With r²SCAN, we obtain for MoGaGe in P3$_2$12 a mass density of 8.78 g cm⁻³, a ΔE vs. competing phases of 20 meV atom⁻¹, an E$_{coh}$ of 4.26 eV atom⁻¹ and a total density of states (TDOS) at E$_F$ of 0.62 per eV per atom.
Calculations on Cu2GaAlSeS3 in P1 with r²SCAN yield an aa component of the lattice thermal conductivity tensor at 300 K (BTE with r2SCAN force constants) of 7.40 W/mK, a component of the lattice thermal conductivity tensor along b at 300 K (DFT-r2SCAN, BTE) of 7.01 W/mK, a r2SCAN BTE lattice thermal conductivity along c at 300 K of 7.28 W/mK, a phonon mean-free-path at a normalised accumulated thermal conductivity of 0.5 at 300 K (Peierls–Boltzmann equation, r²SCAN) of 216.0 nm, a directionally averaged lattice thermal conductivity κ$_l$ at 300 K for a monoisotopic composition (Peierls–Boltzmann equation, r2SCAN) of 7.29 W/mK and a Γ$_{4ph}$/Γ$_{total}$ of heat-carrying phonons at 300 K (r2SCAN, BTE) of 10.8 %.
Calculations on Cd$_2$Sn$_2$AsP$_3$ in C2 with HSE yield a lattice thermal conductivity along the a axis at 300 K from the Boltzmann transport equation with HSE06 of 15.04 W/mK, a lattice thermal conductivity along the b axis at 300 K from the Boltzmann transport equation with HSE06 of 13.19 W/mK, a κ$_L$ along c at 300 K (HSE06, phonon BTE) of 14.66 W/mK, a κ-weighted median phonon MFP (HSE06, BTE, 300 K) of 401.1 nm, a direction-averaged LTC in the isotopically pure limit at 300 K (phonon BTE at the HSE06 level) of 14.87 W/mK and a τ$_{4ph}$⁻¹/τ$_{tot}$⁻¹ for heat-carrying phonons at T = 300 K (HSE06, Boltzmann equation) of 14.3 %.
With r²SCAN, we obtain for Fe3Co4Al in Im-3m a B$_0$ of 202 GPa.
With r2SCAN+rVV10, we obtain for Ho$_2$FeAl$_3$ in R-3m a volume per atom of 18.8 Å^3/atom.
Calculations on LuSbO$_4$ in P2$_1$/c with r²SCAN yield a formation enthalpy of -2.60 eV atom⁻¹.
Calculations on HgTl2O in R3m with r²SCAN yield a formation enthalpy of -0.49 eV atom⁻¹.
With r²SCAN, we obtain for Y3NiZn3Ge2 in P-62m a shear modulus of 54 GPa and a Young's modulus of elasticity of 135 GPa.
Calculations on InO(OH) in Pmn21 with r²SCAN yield a net magnetic moment μ of 0.00 μB/atom.
With r²SCAN, we obtain for Na$_2$Pt$_3$Ge in R-3m a mass density of 11.29 g cm⁻³, a ΔE vs. competing phases of -55 meV atom⁻¹, an E$_{coh}$ of 4.39 eV atom⁻¹ and a total density of states (TDOS) at E$_F$ of 0.28 per eV per atom.
Calculations on Nb$_3$Cu$_2$ in I4/mmm with r2SCAN+rVV10 yield a net magnetic moment μ of 0.00 μB/atom.
Calculations on Ca3AgSn3 in C2/m with phonons alone in r2SCAN, at 300 K yield an electron mean free path λ at 300 K (r2SCAN) of 11.5 nm.
With r²SCAN, we obtain for Zr(SeO4)2 in Pnma a mass density of 4.32 g cm⁻³, a ΔE vs. competing phases of 31 meV atom⁻¹ and an E$_{coh}$ of 4.48 eV atom⁻¹.
Calculations on Sc$_2$SiTe in R-3m with Boltzmann equation in r2SCAN yield a ratio of coherence conductivity κ$_c$ to total lattice thermal conductivity κ$_L$ at 300 K (BTE with the r2SCAN functional) of 0.78 % and a mean phonon Γ/ω (r2SCAN, 300 K) of 0.8 %.
With r²SCAN, we obtain for the B2 GdAu(211) surface an electron work function of 3.12 eV.
Calculations on lead sulphide (PbS) in Pnma with r2SCAN+rVV10 yield a net magnetic moment μ of 0.00 μB/atom.